Calculated properties

r2SCAN predicts that yttrium oxide fluoride (YOF) [Pnma] has an Y 4d PDOS per atom integrated over occupied states of 1.1, a barycentre of the filled part of the Y 4d band referenced to the valence band edge E<sub>v</sub> of -2.57 eV, an O 2p PDOS per atom integrated over occupied states of 4.9, a barycentre of the filled part of the O 2p band referenced to the valence band edge E<sub>v</sub> of -1.37 eV, a F 2p PDOS per atom integrated over occupied states of 5.6 and a barycentre of the filled part of the F 2p band referenced to the valence band edge E<sub>v</sub> of -3.94 eV.

r2SCAN+rVV10 gives NbRbH<sub>2</sub>Cl<sub>8</sub> [P-1] a Rb 4p PDOS per atom integrated over occupied states of 6.0, a barycentre of the filled part of the Rb 4p band referenced to the valence band edge E<sub>v</sub> of -8.58 eV, a Nb 4d PDOS per atom integrated over occupied states of 3.4, a H 1s PDOS per atom integrated over occupied states of 0.4, a barycentre of the filled part of the H 1s band referenced to the valence band edge E<sub>v</sub> of -4.90 eV and a Cl 3p PDOS per atom integrated over occupied states of 5.4.

r2SCAN+U predicts that BaMo<sub>2</sub>P<sub>3</sub>O<sub>12</sub> [R-3c] has a Ba 5p PDOS per atom integrated over occupied states of 6.0, a centroid of the occupied Ba 5p PDOS (E<sub>F</sub> = 0) of -12.54 eV, a Mo 4d PDOS per atom integrated over occupied states of 3.8, a centroid of the occupied Mo 4d PDOS (E<sub>F</sub> = 0) of -3.78 eV, a P 3p PDOS per atom integrated over occupied states of 1.0 and a centroid of the occupied P 3p PDOS (E<sub>F</sub> = 0) of -6.97 eV.

r2SCAN+rVV10 predicts that C<sub>16</sub>H<sub>8</sub>F<sub>8</sub>I<sub>4</sub>S<sub>2</sub> [P-1] has a C 2p PDOS per atom integrated over occupied states of 2.6, a barycentre of the filled part of the C 2p band referenced to the valence band edge E<sub>v</sub> of -5.56 eV, a H 1s PDOS per atom integrated over occupied states of 0.7, a barycentre of the filled part of the H 1s band referenced to the valence band edge E<sub>v</sub> of -5.65 eV, a S 3p PDOS per atom integrated over occupied states of 4.0 and a barycentre of the filled part of the S 3p band referenced to the valence band edge E<sub>v</sub> of -2.43 eV.

r2SCAN gives Ga<sub>2</sub>CuSc<sub>3</sub> [P4/mmm] a Sc 3d PDOS per atom integrated over occupied states of 1.9, a centroid of the occupied Sc 3d PDOS (E<sub>F</sub> = 0) of -1.91 eV, a Cu 3d PDOS per atom integrated over occupied states of 9.7, a centroid of the occupied Cu 3d PDOS (E<sub>F</sub> = 0) of -3.38 eV, a Ga 4s PDOS per atom integrated over occupied states of 1.2 and a centroid of the occupied Ga 4s PDOS (E<sub>F</sub> = 0) of -6.63 eV.

r2SCAN gives Ti3VRh12 [P4/mmm] a Ti 3d PDOS per atom integrated over occupied states of 2.7, a centroid of the occupied Ti 3d PDOS (E<sub>F</sub> = 0) of -2.39 eV, a V 3d PDOS per atom integrated over occupied states of 3.7, a centroid of the occupied V 3d PDOS (E<sub>F</sub> = 0) of -2.28 eV, a Rh 4d PDOS per atom integrated over occupied states of 8.2 and a centroid of the occupied Rh 4d PDOS (E<sub>F</sub> = 0) of -2.92 eV.

r2SCAN gives Ga<sub>4</sub>Cu<sub>6</sub>Y [P-6m2] a Ga 4p PDOS per atom integrated over occupied states of 2.6 and a centroid of the occupied Ga 4p PDOS (E<sub>F</sub> = 0) of -3.42 eV.

r2SCAN gives AlGaSrBa [Amm2] an Al 3p PDOS per atom integrated over occupied states of 2.8 and a centroid of the occupied Al 3p PDOS (E<sub>F</sub> = 0) of -1.51 eV.

r2SCAN predicts that La2(SeO3)3 [Pnma] has an O 2p PDOS per atom integrated over occupied states of 4.8 and a barycentre of the filled part of the O 2p band referenced to the valence band edge E<sub>v</sub> of -2.59 eV.

r2SCAN+rVV10 gives C<sub>15</sub>H<sub>20</sub>Cl<sub>2</sub>SiZr [P-1] a Zr 4d PDOS per atom integrated over occupied states of 2.4, a Si 3p PDOS per atom integrated over occupied states of 1.9, a C 2p PDOS per atom integrated over occupied states of 3.2, a H 1s PDOS per atom integrated over occupied states of 0.7, a barycentre of the filled part of the H 1s band referenced to the valence band edge E<sub>v</sub> of -5.15 eV and a Cl 3p PDOS per atom integrated over occupied states of 5.5.

r2SCAN predicts that TaNiRuPd [Pmmm] has a Pd 4d PDOS per atom integrated over occupied states of 9.1 and a centroid of the occupied Pd 4d PDOS (E<sub>F</sub> = 0) of -4.05 eV.

r2SCAN gives InCdY [P6<sub>3</sub>mc] an In 5p PDOS per atom integrated over occupied states of 3.0 and a centroid of the occupied In 5p PDOS (E<sub>F</sub> = 0) of -2.14 eV.

r2SCAN gives W<sub>4</sub>Nb<sub>4</sub>Ta [I4/mmm] a Ta 5d PDOS per atom integrated over occupied states of 3.9, a centroid of the occupied Ta 5d PDOS (E<sub>F</sub> = 0) of -2.18 eV, a Nb 4d PDOS per atom integrated over occupied states of 4.3, a centroid of the occupied Nb 4d PDOS (E<sub>F</sub> = 0) of -1.95 eV, a W 5d PDOS per atom integrated over occupied states of 4.9 and a centroid of the occupied W 5d PDOS (E<sub>F</sub> = 0) of -2.14 eV.

r2SCAN+U predicts that PaMnBiO<sub>6</sub> [P312] has a Pa 6d PDOS per atom integrated over occupied states of 1.6, a barycentre of the filled part of the Pa 6d band referenced to the valence band edge E<sub>v</sub> of -4.33 eV, a Pa 5f PDOS per atom integrated over occupied states of 1.5, a barycentre of the filled part of the Pa 5f band referenced to the valence band edge E<sub>v</sub> of -3.04 eV, an O 2p PDOS per atom integrated over occupied states of 4.8 and a barycentre of the filled part of the O 2p band referenced to the valence band edge E<sub>v</sub> of -3.41 eV.

r2SCAN+rVV10 gives La4SnTe2Se [P2/m] a Sn 5p PDOS per atom integrated over occupied states of 3.0, a centroid of the occupied Sn 5p PDOS (E<sub>F</sub> = 0) of -1.49 eV, a Te 5s PDOS per atom integrated over occupied states of 1.6, a centroid of the occupied Te 5s PDOS (E<sub>F</sub> = 0) of -12.01 eV, a Te 5p PDOS per atom integrated over occupied states of 4.4 and a centroid of the occupied Te 5p PDOS (E<sub>F</sub> = 0) of -3.74 eV.

r2SCAN+rVV10 gives PdTe<sub>2</sub>Se<sub>4</sub> [Cmmm] a Pd 4d PDOS per atom integrated over occupied states of 8.9, a centroid of the occupied Pd 4d PDOS (E<sub>F</sub> = 0) of -3.68 eV, a Te 5s PDOS per atom integrated over occupied states of 1.9, a centroid of the occupied Te 5s PDOS (E<sub>F</sub> = 0) of -11.62 eV, a Te 5p PDOS per atom integrated over occupied states of 3.6 and a centroid of the occupied Te 5p PDOS (E<sub>F</sub> = 0) of -3.82 eV.